Calculated properties

| crystal | system | theory | remark | infrared intensity (per cell, field normal to the surface) [km/mol] |
|---|---|---|---|---|
| a-SiO<sub>2</sub> (4.1 OH/nm²) | band of the O-H stretch of weakly hydrogen-bonded OH bonded to Si (one mode per cell) at the reacting site after the step O-H* + SiH3(NiPr2) → O-SiH3* + HNiPr2, computational cell 1.5 nm² in area | GGA-PBEsol | not checked against measurements; one small patch, and a learned potential made the glass; the product may have lower forms | 11 |
| H-terminated Si(110) (apart from the reaction site) | band of the Si-H stretch of SiH bonded to Ge and two Si (one mode per cell) beside the reacting site before the step PH3(g) → PH2* + H* (at two bonded surface atoms (bare Ge and bare Ge)), computational cell 1.3 nm² in area | rev-vdW-DF2 | not checked against measurements | 5.8 |
| β-Si<sub>3</sub>N<sub>4</sub>(0001) with NH<sub>2</sub> and NH coverages of 6.0 and 6.0 nm⁻² | band of the bend of NH bonded to Hf and Si (one mode per cell) at the reacting site before the step N-Hf(NH2)(NEtMe)2* + NH3 → N-Hf(NH2)2(NEtMe)* + HNEtMe (earlier: Hf(NEtMe)4 binds at N-H and loses NEtMe as HNEtMe, then NH3 replaces the grafted group's NEtMe with NH2, releasing HNEtMe), computational cell 1.5 nm² in area | r2SCAN+rVV10 | not checked against measurements | 130 |
| amorphous InGaZnO4 with 6.9 OH per nm² | band of the antisymmetric deformation of CH3 bonded to C (6 modes per cell) at the reacting site before the step O-H* + O-SiH2(NHtBu)* → (O)2SiH2* + tBuNH2 (earlier: SiH2(NHtBu)2 binds at O-H and loses NHtBu as tBuNH2), 1.2 nm² cell | GGA-PBEsol | not checked against measurements; one small patch, and a learned potential made the glass | 12 |